With DFT-PBEsol, we obtain for a sheet of BiVBr6 (+1% uniaxial strain along a shortest lattice vector) an ionization potential of 5.52 eV.
With DFT-PBEsol, we obtain for a two-dimensional crystal of ordered TlGaS0.5Se1.5 (remark: doubtful) an ionization potential of 6.26 eV.
Calculations on a sheet of ZrSSe (+1.6% biaxial strain in its plane) with HSE06@PBE (remark: doubtful) yield an ionization potential of 6.32 eV.
With SCAN, we obtain for a two-dimensional crystal of S4SnZr an ionization potential of 6.88 eV.
With hybrid DFT (HSE06), we obtain for a two-dimensional crystal of BiCl3 (bismuth trichloride) an ionization potential of 8.54 eV.
With DFT-PBE, we obtain for a sheet of ScBiSe2Te (remark: doubtful) an ionization potential of 6.18 eV.
Calculations on a two-dimensional crystal of ordered MoS1.5Te0.25Se0.25 (in-plane strain: -1.5%, biaxial) with DFT-PBE (remark: doubtful) yield an ionization potential of 5.96 eV.
With optB88-vdW, we obtain for a sheet of ZrTiSn2S8 (+1% biaxial strain in its plane) an ionization potential of 6.93 eV.
Calculations on a two-dimensional crystal of GeSb2Te4 (GST124) (in-plane strain: -2%, biaxial) with hybrid DFT (HSE06) (remark: doubtful) yield an ionization potential of 4.52 eV.
With DFT-PBEsol, we obtain for a sheet of WS2 an ionization potential of 5.73 eV.
Calculations on a two-dimensional crystal of GaS (gallium(II) sulfide) with PBEsol+D3 yield an ionization potential of 6.16 eV.
Calculations on a two-dimensional crystal of InS (indium monosulfide) (in-plane strain: +1%, biaxial) with HSE06@PBE yield an ionization potential of 6.16 eV.